| Crystal | Case | Functional | Remark | lg(k$_{fwd}$/s⁻¹) at 200 °C | lg(k$_{fwd}$/s⁻¹) at 300 °C | lg(k$_{fwd}$/s⁻¹) at 400 °C |
|---|---|---|---|---|---|---|
| reaction Ru(PhEt)(chd)* → Ru(chd)* + PhEt* on Ru(0001) precovered with 7.5 NH per nm² | 1.59 nm² cell, PhEt: ethylbenzene, chd: 1,3-cyclohexadiene | harmonic transition-state theory on RPBE//rev-vdW-DF2 | DFT didn't follow the whole path; may be too fast, as any rise to the separated fragments isn't counted; the reactant is unbound in this method, so this means little | -10.9 | -6.8 | -3.9 |